First-principles data

| Crystal | Case | Method | Remark | Isotropic ²⁵Mg hyperfine coupling a [MHz] | Axial ²⁵Mg hyperfine coupling b (A∥ = a + 2b) [MHz] |
|---|---|---|---|---|---|
| magnesium oxide | Au incorporated on the Mg sublattice (Au_Mg), charge 0, spin 1/2, about D4h symmetry, nucleus: Mg with 6 O at 2.09 to 2.12 Å, 2.99 Å from the atom with the most spin, mean of 4 alike | r2SCAN on HSE06 geometries | the isotropic part lacks core polarization | 0.80 | -0.10 |